DFT results

| formula | case | theory | remark | result |
|---|---|---|---|---|
| gas-phase reaction [Sr(OH)2]2 → 2 Sr(OH)2 | - | a collision-limit estimate on ωB97M(2)//PBE0-D3(BJ) | not checked against measurements | log10 k_∞ (s⁻¹), upper bound, 200 °C -10.6; log10 k_∞ (s⁻¹), upper bound, 300 °C -5.8; log10 k_∞ (s⁻¹), upper bound, 400 °C -2.4 |
| silicon-I | H(i), spin magnetic moments of 0 and 1 μB in charge states +1 and 0, respectively | DD-r²SCAN | one charge is never the lowest (negative U); such values missed their lab check | spectral width of the emission at T = 0 K (e⁻ capture, initial q = +1) 0.09 eV; spectral width of the emission at T = 0 K (h⁺ capture, initial q = 0) 0.10 eV |
| (100) ScF3 at the fivefold site | reaction Sc* + 3 F* + SiBr4(g) → Sc vacancy + ScF2Br(g) + SiFBr3(g) at a top Sc atom (originally bonded to 5 F), 1.62 nm² surface cell | r²SCAN+rVV10 | this method missed its lab check on which materials etch; the vacancy's form may be peculiar to r2SCAN+rVV10 | ΔE_rxn per atom removed (overall reaction) 4.92 eV |
| TiN(100) (clean surface) | reaction Ru(EtCp)(dmpd) → Ru(EtCp)* + dmpd* (Ru(EtCp)(dmpd) = (2,4-dimethylpentadienyl)(ethylcyclopentadienyl)ruthenium) at a full inhibitor layer of ethanol (bound by EtOH → C2H5O* + ½ H2; 6.7 per nm²), less one molecule per cell,, cell footprint 1.78 nm², gas pressure set to 10 Pa | transition-state theory on rev-vdW-DF2//r²SCAN+rVV10 | not checked against measurements; from a constrained structure, not a true saddle; with estimated vibrations | common logarithm of the forward reaction rate coefficient (per second, from the adsorbed state) at 250 °C -49.6 |